compound, space group, functional, result
K4ZnBi2, C2221, r2SCAN+rVV10, "electrons per atom (filled shells, K 3p) 6.0; band centre from the valence band top (filled shells, K 3p) -14.78 eV; electrons per atom (filled shells, Zn 3d) 10; band centre from the valence band top (filled shells, Zn 3d) -6.89 eV; electrons per atom (filled shells, Bi 6s) 1.8; band centre from the valence band top (filled shells, Bi 6s) -9.76 eV"
Ca2MgAu3Zn4, P-4m2, r²SCAN, "electrons per atom (filled shells, Au 5d) 9.8; band centre from the Fermi level (filled shells, Au 5d) -5.03 eV; electrons per atom (filled shells, Zn 3d) 10; band centre from the Fermi level (filled shells, Zn 3d) -7.60 eV"
Rb2Y2HfSe6, C2/m, r2SCAN+rVV10, "electrons per atom (filled shells, Rb 4p) 6.0; band centre from the valence band top (filled shells, Rb 4p) -10.67 eV; electrons per atom (filled shells, Y 4d) 1.8; electrons per atom (filled shells, Hf 5d) 2.5; electrons per atom (filled shells, Se 4p) 4.8; band centre from the valence band top (filled shells, Se 4p) -1.82 eV"
KCu2MoCl8, P-1, r2SCAN+U+rVV10, "electrons per atom (filled shells, K 3p) 6.0; band centre from the valence band top (filled shells, K 3p) -12.70 eV; electrons per atom (filled shells, Cu 3d) 9.5; band centre from the valence band top (filled shells, Cu 3d) -1.63 eV; electrons per atom (filled shells, Mo 4d) 4.4; electrons per atom (filled shells, Cl 3p) 5.5"
potassium hexachlorostannate (K2SnCl6), P21/c, r2SCAN+rVV10, "electrons per atom (filled shells, K 3p) 6.0; band centre from the valence band top (filled shells, K 3p) -11.14 eV; electrons per atom (filled shells, Sn 5s) 1.0; band centre from the valence band top (filled shells, Sn 5s) -7.49 eV; electrons per atom (filled shells, Sn 5p) 1.8; electrons per atom (filled shells, Cl 3p) 5.5"
ScPd4Sb, C2/m, r²SCAN, "electrons per atom (filled shells, Sb 5p) 3.4; band centre from the Fermi level (filled shells, Sb 5p) -4.38 eV"
Ba6Cu2Sn7, C2/m, r²SCAN, "electrons per atom (filled shells, Ba 5p) 6.0; band centre from the Fermi level (filled shells, Ba 5p) -13.69 eV; electrons per atom (filled shells, Cu 3d) 9.8; band centre from the Fermi level (filled shells, Cu 3d) -2.61 eV; electrons per atom (filled shells, Sn 5s) 1.7; band centre from the Fermi level (filled shells, Sn 5s) -6.77 eV"
LaPd8Ga4, I4/mmm, r²SCAN, "electrons per atom (filled shells, Ga 4s) 1.1; band centre from the Fermi level (filled shells, Ga 4s) -7.40 eV; electrons per atom (filled shells, Ga 4p) 2.1; band centre from the Fermi level (filled shells, Ga 4p) -3.87 eV"
Tl2SnO3, Pnma, r²SCAN, "electrons per atom (filled shells, Sn 5p) 0.9; band centre from the valence band top (filled shells, Sn 5p) -4.35 eV; electrons per atom (filled shells, O 2p) 5.0; band centre from the valence band top (filled shells, O 2p) -2.95 eV"
RaFeF6, C2/m, r2SCAN+U, "electrons per atom (filled shells, Fe 3d) 5.4; band centre from the valence band top (filled shells, Fe 3d) -5.94 eV; electrons per atom (filled shells, F 2p) 5.6; band centre from the valence band top (filled shells, F 2p) -2.66 eV"
K3Pa2NpN6, C2/m, r²SCAN, "electrons per atom (filled shells, Np 6d) 1.8; band centre from the valence band top (filled shells, Np 6d) -3.02 eV; electrons per atom (filled shells, Np 5f) 3.7; band centre from the valence band top (filled shells, Np 5f) -1.15 eV; electrons per atom (filled shells, N 2p) 3.9; band centre from the valence band top (filled shells, N 2p) -2.38 eV"
FrGdSe2, R-3m, r2SCAN+rVV10, "electrons per atom (filled shells, Gd 5d) 1.8; electrons per atom (filled shells, Gd 4f) 7.1; band centre from the valence band top (filled shells, Gd 4f) -4.28 eV; electrons per atom (filled shells, Se 4p) 4.9; band centre from the valence band top (filled shells, Se 4p) -1.36 eV"
UPdCu4, F-43m, r²SCAN, "electrons per atom (filled shells, Cu 3d) 9.7; band centre from the Fermi level (filled shells, Cu 3d) -3.32 eV"
VMo, Imma, r²SCAN, "electrons per atom (filled shells, V 3d) 3.9; band centre from the Fermi level (filled shells, V 3d) -1.61 eV; electrons per atom (filled shells, Mo 4d) 5.4; band centre from the Fermi level (filled shells, Mo 4d) -2.29 eV"
ScTi2In, Cmcm, r²SCAN, "electrons per atom (filled shells, Sc 3d) 1.9; band centre from the Fermi level (filled shells, Sc 3d) -1.52 eV; electrons per atom (filled shells, Ti 3d) 2.8; band centre from the Fermi level (filled shells, Ti 3d) -1.37 eV; electrons per atom (filled shells, In 5s) 1.2; band centre from the Fermi level (filled shells, In 5s) -6.17 eV"
ordered CaTe0.5Se0.5, P4/mmm, r2SCAN+rVV10, "electrons per atom (filled shells, Te 5s) 1.8; band centre from the valence band top (filled shells, Te 5s) -10.16 eV; electrons per atom (filled shells, Te 5p) 5.4; band centre from the valence band top (filled shells, Te 5p) -1.70 eV; electrons per atom (filled shells, Se 4p) 5.4; band centre from the valence band top (filled shells, Se 4p) -1.54 eV"
Rb2PaNpO6, P4/mmm, r²SCAN, "electrons per atom (filled shells, Np 6d) 1.6; band centre from the valence band top (filled shells, Np 6d) -4.36 eV; electrons per atom (filled shells, Np 5f) 3.7; band centre from the valence band top (filled shells, Np 5f) -1.78 eV; electrons per atom (filled shells, O 2p) 4.7; band centre from the valence band top (filled shells, O 2p) -3.54 eV"
Ba5Y8Ni4O21, I4/m, r2SCAN+U, "electrons per atom (filled shells, O 2p) 5.1; band centre from the valence band top (filled shells, O 2p) -2.23 eV"
perovskite-type LaRh3B, -, r²SCAN, "electrons per atom (filled shells, La 5d) 2.1; band centre from the Fermi level (filled shells, La 5d) -2.67 eV; electrons per atom (filled shells, La 4f) 0.3; band centre from the Fermi level (filled shells, La 4f) -1.93 eV; electrons per atom (filled shells, Rh 4d) 8.2; band centre from the Fermi level (filled shells, Rh 4d) -2.36 eV"
Na4P2Se6, Cmce, r2SCAN+rVV10, "electrons per atom (filled shells, P 3p) 3.1; electrons per atom (filled shells, Se 4p) 4.7; band centre from the valence band top (filled shells, Se 4p) -1.72 eV"
PdSb2O6, P321, r²SCAN, "electrons per atom (filled shells, O 2p) 5.0; band centre from the Fermi level (filled shells, O 2p) -4.36 eV"
La6Co3Cu, P21/m, r²SCAN, "electrons per atom (filled shells, La 5d) 2.3; band centre from the Fermi level (filled shells, La 5d) -1.64 eV; electrons per atom (filled shells, La 4f) 0.2; band centre from the Fermi level (filled shells, La 4f) -1.36 eV; electrons per atom (filled shells, Co 3d) 8.0; band centre from the Fermi level (filled shells, Co 3d) -1.53 eV"
ZrTi2Ga, P2/m, r²SCAN, "electrons per atom (filled shells, Zr 4d) 3.1; band centre from the Fermi level (filled shells, Zr 4d) -1.58 eV; electrons per atom (filled shells, Ti 3d) 2.9; band centre from the Fermi level (filled shells, Ti 3d) -1.13 eV; electrons per atom (filled shells, Ga 4s) 1.2; band centre from the Fermi level (filled shells, Ga 4s) -6.58 eV"
ordered InSb0.75As0.25, P-43m, r2SCAN+rVV10, "electrons per atom (filled shells, In 5s) 1.1; band centre from the Fermi level (filled shells, In 5s) -5.93 eV; electrons per atom (filled shells, In 5p) 1.8; electrons per atom (filled shells, Sb 5s) 1.5; band centre from the Fermi level (filled shells, Sb 5s) -9.30 eV; electrons per atom (filled shells, Sb 5p) 3.5"